Simulation summary

Within r2SCAN, a Ga atom (bonded to 4 O; to 5 O without the defect; 2.29 Å from the defect) at an O vacancy (charge +2; the missing O was bonded to 1 In, 1 Ga and 1 Zn; nearest metals Zn at 2.0 Å, Ga at 2.3 Å, In at 2.5 Å, Ga at 3.1 Å and Ga at 3.3 Å) in amorphous-phase InGaZnO4 (remark: not checked against measurements; a learned potential made the glass; without the cell's charged background, about 0.2 eV higher per unit of positive charge; with the core hole its sign may differ) is found to have an initial-state Ga 1s binding-energy shift (relative to its element's mean in the defect-free film) of 0.34 eV and an initial-state Ga 1s binding-energy shift (relative to the same atom without the defect) of 0.51 eV.

Within r2SCAN, a Ga atom (with a share of the trapped electrons; neighbours O at 1.90 and 1.95 Å; H at 1.68 Å; nearest metal Ga at 2.47 Å; 1.2 Å from the defect) at an O vacancy holding one H (charge -1; as H on metal; the missing O was bonded to 4 Ga; nearest metals Ga at 1.2 Å, Ga at 1.5 Å, Ga at 3.2 Å, Ga at 3.4 Å and Ga at 3.4 Å) in amorphous-phase Ga2O3 (remark: not checked against measurements; a learned potential made the glass; metals trap two of the electrons, and in HSE06 such forms are almost never as stable as charge +1; without the cell's charged background, about 0.2 eV higher per unit of positive charge; with the core hole its sign may differ) is found to have an initial-state Ga 1s binding-energy shift (relative to its element's mean in the defect-free film) of 0.54 eV and an initial-state Ga 1s binding-energy shift (relative to the same atom without the defect) of 0.63 eV.